## ordered InAs0.5Sb0.5(100) surface (P4/nmm, tetragonal), 5.7 Å slab
SevenNet-0 (machine-learned potential) results
surface energy per unit area: 0.16 J/m^2

## MgCd2SSe2(010) surface (Cmc2_1, orthorhombic), 3.6 Å slab
MACE-MPA-0 (machine-learned potential) results
surface energy per unit area: 0.26 J/m^2

## Co2NiGa3 (P-3m1, trigonal)
PBEsol results
bulk modulus B: 185 GPa

## SrPt2Zn4(100) surface (P4_2/mnm, tetragonal), 11.5 Å slab
optB88-vdW results
remark: doubtful: it includes the strain energy of another functional's geometry
surface energy per unit area: 1.63 J/m^2

## InGa2Al5N8 (Pmm2), neutral N vacancy (site 3 of 6), 32-atom cell
r2SCAN results
average displacement of first-nearest-neighbor atoms away from the defect site: -0.002 angstrom
largest displacement of a host atom: 0.267 angstrom

## Li2SrSnSe4 (I-42m, tetragonal), substitutional cadmium impurity at the lithium site (Cd_Li), 1 in every 8 substituted
r2SCAN+SOC results
remark: doubtful: it includes the strain energy of another functional's geometry
substitution energy E_sub: 2.64 eV

## InGaAl4Sb6 (Pm, monoclinic)
GW (G0W0 from r2SCAN) results
calculated largest Eg near the Fermi energy: 1.386 eV
calculated ε(lowest unoccupied) − ε(highest occupied): 1.386 eV

## Ta3Mo13 (Amm2, orthorhombic), substitutional niobium impurity at the tantalum site (Nb_Ta) (site 1 of 2), 1 in every 6 substituted
PBEsol results
average DOS within approximately ±0.4 eV of the Fermi level: 0.535 states/eV per atom